First-principles data

Cu on a Si site at the Si-terminated CoSi2(111)/N-terminated wurtzite AlN(000-1) coincidence interface, most stable site, solute coverage 1 atom per 1.10 nm², 9:13 coincidence cell, 13.9° rotation, AlN strained 0.7% and 0.7%; r²SCAN (remark: an idealized interface, with no sites tried inside the AlN); atomic volume of the Cu solute (Voronoi) 13.2 Å^3